[r²SCAN] RuScHf in Pmma, (2,2) superlattice: average distance from Sc to its 8 nearest neighbors = 3.002 angstrom